SnGeSi₁₀ (Pm, #6) / HSE06 (remark: doubtful: it includes the strain energy of another functional's geometry) / energy of mixing from GeSi5 and SnSi5 in the P21/m structure: 5.225 meV/atom